crystal  case  functional  remark  oxygen-17 quadrupolar coupling C_Q [MHz]
a-InGaZnO4 (low density, 5.24 g/cc)  O atom (bonded to 2 In, 1 Ga and 1 Zn; 3.79 Å from the defect) at interstitial H (charge -1; as a hydroxyl; nearest metals Ga at 2.4 Å, Zn at 2.5 Å, Zn at 2.5 Å, In at 2.6 Å and In at 3.1 Å)  LAK on r2SCAN geometries  such values missed their lab check; a learned potential made the glass; metals trap two of the electrons, and in HSE06 such forms are almost never as stable as charge +1; includes a lasting rearrangement of the glass  2.61